Computed values

According to GGA-PBEsol, a neutral Ga vacancy in GaAlPAs in Pmm2 (32-atom cell, from the pure elements) has a defect formation energy of 4.0 eV. At the GGA-PBEsol level, La4HfZr2O12 in R-3 shows a cell volume per atom of 13 Å^3/atom. At the r2SCAN+rVV10 level, Si5Ge4Sn in Imm2 shows a calculated widest DOS gap near the Fermi level EF of 0.207 eV and a calculated HOMO-LUMO gap of 0.207 eV. According to GGA-PBEsol, a (110) surface slab of Rh (thickness ≈ 13 Å, Ru substituted for the outermost Rh) has a WF of 4.6 eV. According to GGA-PBEsol, Co3Ni3Sn4Te3S in Cm has an average nearest-neighbor distance around S (CN = 3) of 2.155 Å and an average nearest-neighbor distance around Te (CN = 3) of 2.466 Å. At the r2SCAN+D3(BJ) level, the (11-20) In2AlP2As surface in P3m1 (4.2-Å-thick slab) (remark: doubtful: it includes the strain energy of another functional's geometry) shows a surface energy of 0.7 J/m2. At the PBE+D3(BJ) level, arsenic at the sulfur position (AsS) (next to 3 W) in WMoS2Se2 in P3m1 (1 of 8 replaced) shows an energy of substitution of 2.1 eV. At the GGA-PBE level, antimony at the tin position (SbSn) (14-fold site) in Ni4AgCuSn2 in P4/mmm (Sb doping level: 25%) (remark: doubtful) shows a unit-cell parameter a of 4.274 Å and a length of lattice vector c of 6.214 Å. At the GGA-PBEsol level, the (11-20) MgGeN2 surface in P3m1 (8.0-Å-thick slab) shows an IP of 4.9 eV. According to SevenNet-0 (machine-learned potential), a neutral antimony antisite on the arsenic site (SbAs) (site 6 of 7) in Al8As7Sb in Pm (32 atoms per supercell, pure elements as reference) has a defect formation energy of 0.8 eV. At the DFT-LDA level, H16AsP3F4 in Cm (remark: doubtful: it includes the strain energy of another functional's geometry) shows a H4PF–H4AsF mixing energy (P63mc endmembers as reference) of 0.275 meV/atom. According to LAK, the (11-20) Al2PSb surface in R3m (4.1-Å-thick slab) has a CBM depth below vacuum of 3.5 eV. At the GGA-PBE level, the (110) Fe2CoPd surface in P4/mmm (7.8-Å-thick slab) (remark: doubtful: differences from other cells or methods may come from unequal k-meshes, smearings or other settings) shows a highest spin magnetic moment among all atomic sites of 3.025 μ_B. At the GGA-PBEsol level, the (010) Y2Re2AlSb surface in Amm2 (8.4-Å-thick slab) shows a D(E) averaged from about 0.2 eV below to about 0.2 eV above EF of 0.598 states/eV per atom. At the SevenNet-l3i5 (machine-learned potential) level, MgZnGe4O10 in Amm2 shows a transverse sound velocity vt of the polycrystalline aggregate of 3.617 km/s and a θD from elastic constants of 540.1 K. At the r2SCAN+D3(BJ)-ATM level, selenium at the chlorine position (SeCl) in KCl in Immm (-1% (110) epitaxial strain, dopant fraction 1/16) shows a net magnetic moment of the simulation cell (spin only) of 1 μ_B and a highest spin magnetic moment among all atomic sites of 0.706 μ_B. According to PBE+D3(BJ), Sb2SeSTe in P2/m has an average nearest-neighbor distance around Se (CN = 3) of 2.812 Å and an average nearest-neighbor distance around S (CN = 3) of 2.691 Å. According to GGA-PBEsol, a neutral Al vacancy (site 1 of 3) in TiAl3O6 in R3 (40-atom cell) has a net magnetic moment of the simulation cell (spin only) of 1 μ_B and a highest spin magnetic moment among all atomic sites of 0.199 μ_B. According to DFT-LDA, the (010) ZnGeN2 surface in P21/c (15.9-Å-thick slab) (remark: doubtful: it includes the strain energy of another functional's geometry) has a surface energy of 1.5 J/m2. According to GGA-PBE, a neutral silicon antisite on the carbon site (SiC) in Si4GeC3 in P-43m (supercell of 32 atoms) (remark: doubtful) has a D(E) averaged from about 0.4 eV below to about 0.4 eV above EF of 0.114 states/eV per atom. At the GGA-PBEsol level, a neutral bismuth antisite on the antimony site (BiSb) in a sheet of SnBiSbTe4 (28 atoms per supercell, pure elements as reference) shows a defect formation energy of -0.2 eV. According to r²SCAN, the (11-20) NaLuS2 surface in R-3m (3.9-Å-thick slab) has a CBM depth below vacuum of 2.4 eV. According to B3LYP, As substituting for Si (next to 3 Ge and 1 Si) in GeSi2 in P3m1 (1 in 16) (remark: doubtful) has a net magnetic moment of the simulation cell (spin only) of 0.500 μ_B and a highest spin magnetic moment among all atomic sites of 0.006 μ_B. At the HSE06@PBE level, NaBiF4 in R-3m shows a calculated widest DOS gap near the Fermi level EF of 6.009 eV and a calculated HOMO-LUMO gap of 6.009 eV. According to revPBE, Li in Fm-3m has a D(E) averaged from about 0.2 eV below to about 0.2 eV above EF of 0.499 states/eV per atom and an average Fermi velocity of 8.051 10⁵ m/s. According to PET-OMat-S (machine-learned potential), La2Ni2In in P4/mbm has a cell volume per atom of 23 Å^3/atom. Experiment gives MgO (rocksalt, Fm-3m) an electron affinity of 0.85 eV (300 K). At the HSE06@PBE level, the (001) surface of MgO in Fm-3m (8.5 Å film) shows a CBM depth below vacuum of 1.5 eV. According to vdW-DF-cx, a neutral tungsten vacancy defect (VW) in WMoCSi in P3m1 (36 atoms per supercell, pure elements as reference) (remark: doubtful: it includes the strain energy of another functional's geometry) has a defect formation energy of 3.3 eV. According to PBE+D3(BJ), Mo2SSe2Te in P21/m has an electron effective mass m* of 0.61 m_0. According to TPSS, the neutral helium interstitial (He_i) in K2ZrO3 in Pnma (24 atoms per supercell, pure elements as reference) (remark: doubtful: it includes the strain energy of another functional's geometry) has a defect formation energy of 0.7 eV. According to GGA-PBE, the (11-20) IrCu surface in P-6m2 (8.0-Å-thick slab) (remark: doubtful: it includes the strain energy of another functional's geometry) has a surface energy of 2.1 J/m2. At the r2SCAN+SOC level, the (11-20) ScAuGe surface in P63mc (6.5-Å-thick slab) (remark: doubtful: the cells may differ in a second way, such as a distortion that only some of them made, so their differences needn't come from the stated change) shows a WF of 4.5 eV.